First-principles data

compound & symmetry & case & theory & remark & result \\
\hline
ordered Sn$_{1.5}$Ge$_{1.5}$C & #160 & - & DFT-r2SCAN & - & formation energy per atom 0.5 eV atom⁻¹ \\
Co$_{2}$Rh$_{2}$Ru$_{3}$ & #166 & - & DFT-PBEsol & - & formation energy per atom 0.1 eV atom⁻¹ \\
C$_{10}$H$_{6}$As$_{4}$O$_{4}$ & #69 & -1.2% biaxial strain in the (001) plane & r2SCAN+D3(BJ) & - & electronic DOS in a window of about ±0.4 eV centered on the Fermi energy 0.056 states/eV per atom \\
Cr$_{2}$BaO$_{5}$ & #59 & +3% uniaxial strain along [001] & DFT (LDA) & - & magnetization M 0.0 Bohr magnetons per atom \\
ordered W$_{0.5}$Mo$_{0.5}$S$_{1.5}$Te$_{0.5}$ & - & atomically thin sheet, +0.8% biaxial strain in its plane & DFT-r2SCAN & - & CBM effective mass 0.42 m0 \\
W$_{2}$Zr & #194 & - & SevenNet-0 (machine-learned potential) & - & stiffness matrix element C44 37.15 GPa; Poisson's ratio from the Hill-averaged bulk and shear moduli 0.406; polycrystalline longitudinal sound velocity 4.468 km/s; transverse wave speed c$_{T}$ in a polycrystalline solid 1.773 km/s; Debye temperature from elastic wave velocities 224.7 K \\
CuInSe2 & Ima2 & C2 order & DFT-PBEsol & - & relative energy vs. P-4m2 ordering 24.89 meV atom⁻¹ \\
YbRbSe$_{2}$ & #194 & - & DFT-HSE06 & 4f levels left out & computed band gap 2.9 eV \\
BaSBr & C2/m & - & DFT-HSE06 & - & computed band gap 2.8 eV \\
CoVGe & #62 & -2.4% biaxial strain in the (001) plane & DFT-r2SCAN & doubtful & E$_{strain}$ 15.94 meV atom⁻¹ \\
Cu3Al3SiSe8 & P-4 & - & DFT-PBEsol & - & mean atomic volume 22 Å³ per atom \\
ordered Hf$_{0.5}$Ti$_{0.5}$Rh$_{3}$In$_{2}$ & #38 & - & DFT-r2SCAN & - & mean atomic volume 16 Å³ per atom \\